[MACE-MPA-0 (machine-learned potential)] orthorhombic NbW₃S₈ (Cmcm) (remark: doubtful: it includes the strain energy of another functional's geometry): ΔE_f = -0.82 eV atom⁻¹
[PBE] TiWO5 (Amm2), +2.4% biaxial strain in the (010) plane: computed energy band gap = 0.00 eV
[rVV10] graphite (C) (P6₃/mmc), +1% biaxial strain in the (0001) plane: a = 2.495 Å, theoretical density = 2.193 g/cc, nearest-neighbor distance averaged over all atoms = 1.441 Å, minimum distance from C to its nearest neighbors = 1.441 Å, largest C–ligand distance in the first coordination shell = 1.441 Å, lattice strain Δd/d_0 of the (0001) planes = 0.239 % [experiment: unstrained C (graphite, P63/mmc): a = 2.456, c = 6.706 Å, density = 2.26 g/cm³ (298 K)]
[PBEsol] tetragonal Ba₃ZrNb₂O₉ (P4/mmm): theoretical density = 6.647 g/cc, nearest-neighbor distance averaged over all atoms = 2.213 Å, a = 4.107 Å, unit-cell edge length c = 12.34 Å, average distance from the Nb site to its 6 nearest neighbors = 2.045 Å
[rVV10] MoW2S3Se3, sheet (remark: doubtful: it includes the strain energy of another functional's geometry): ΔE_f = -0.57 eV atom⁻¹
[WC] tetragonal Mn₂PdZn (P4/mmm): N(E) within ~0.4 eV of E_F = 0.824 states/eV per atom, highest spin moment of any atom = 3.481 μB
[PBEsol] tetragonal Sn₂GaNbO₆ (P4/mmm): ΔE_f = -1.84 eV atom⁻¹
[LDA] trigonal YInGa₂O₆ (P-3m1), -3% biaxial strain in the (0001) plane: effective mass of electrons = 0.29 m_0
[PBE] Hg6ZnSeTe6 (R3m), +2% biaxial strain in the (0001) plane: lattice strain Δd/d_0 of the (0001) planes = -1.474 %
[PBE] tetragonal BaSrPtO₄ (I4mm) (remark: doubtful): N(E) within ~0.2 eV of E_F = 0.182 states/eV per atom
[r2SCAN] GaAlBN3 (Cm): effective mass of electrons = 0.35 m_0
[PET-OMat-S (machine-learned potential)] hcp Au (P6₃/mmc): minimum optical phonon frequency ω_min at the Γ point (imaginary modes negative) = 36.65 1/cm
[PBEsol] rhombohedral Tl₃AsSe₃ (R3m), +2.25% shear strain between [1-100] and [11-20]: strain energy E_s = 0.178 meV/atom, τ = 0.139 GPa
[PBEsol] Al5InN4As2 (Cm): N(E) within ~0.4 eV of E_F = 0.048 states/eV per atom
[PBE] rhombohedral AgFeC₂O₆ (R-3) (remark: not the ground state; doubtful): effective mass of electrons = 1.72 m_0
[PBEsol] cubic Ni₄N (P-43m): volume per atom = 10.3 A^3/atom
[r2SCAN] alpha-GeTe (R3m), at 6 GPa: computed energy band gap = 0.19 eV [experiment: GeTe (R3m) at ambient pressure: optical gap = 0.5 eV]
[PBEsol] trigonal CrTiHfN₃ (P3m1): N(E) within ~0.4 eV of E_F = 0.325 states/eV per atom, highest spin moment of any atom = 1.891 μB
[SevenNet-0 (machine-learned potential)] cubic CuSrLaTeO₆ (F-43m): volume per atom = 13.2 A^3/atom
[r2SCAN+D3(BJ)] orthorhombic InB₇P₈ (Pmm2): volume per atom = 17.2 A^3/atom
[r2SCAN] orthorhombic TiSiO₄ (Pmn2₁): computed energy band gap = 2.07 eV
[HSE06@PBE] Cs2HgCl4 (P21), -1.6% biaxial strain in the (010) plane: computed energy band gap = 4.42 eV
[LAK] tetragonal Sr₂TiRuO₆ (I4/m), +1.6% biaxial strain in the (001) plane: magnetization M = 0.20 μB per atom
[PET-OMat-S (machine-learned potential)] AuHg (P63/mmc): minimum optical phonon frequency ω_min at the Γ point (imaginary modes negative) = 59.46 1/cm
[PBEsol] Sn2Ge3SiN8 (C2/m): volume per atom = 10.7 A^3/atom
[PBEsol] cubic perovskite SrCoO₃ (Pm-3m), no spin (remark: doubtful: it includes the strain energy of another functional's geometry): energy relative to the ferromagnetically initialized state = 432.3 meV per Co atom
[LDA] rhombohedral ordered In₀.₅GaAl₀.₅O₃ (R3): computed direct band gap = 2.395 eV
[PBE] HfSiC2 (P63mc): hole effective mass (harmonic mean over directions) = 1.206 m_0, Hill shear modulus = 36.20 GPa, E_Hill = 101.1 GPa, elastic constant C11 = 249.6 GPa, elastic constant C12 = 125.1 GPa
[PBEsol] trigonal Ga₃PAs₂ (P3m1), -3% uniaxial strain along [1-100]: volume per atom = 21.4 A^3/atom
[PBE] tetragonal TiVO₄ (I-4m2), -2.4% uniaxial strain along [001] (remark: doubtful: the average over energy may be far from the value at the Fermi level itself, and can even change the other way): N(E) within ~0.2 eV of E_F = 0.538 states/eV per atom, degree of spin polarisation around E_F = 93.40 %
[PBEsol] perovskite RbMnF₃ (Pm-3m): volume per atom = 14.9 A^3/atom
[PET-OMat-S (machine-learned potential)] cubic Cr₄CN₃ (Pm-3m), at 7.5 GPa: volume per atom = 8.5 A^3/atom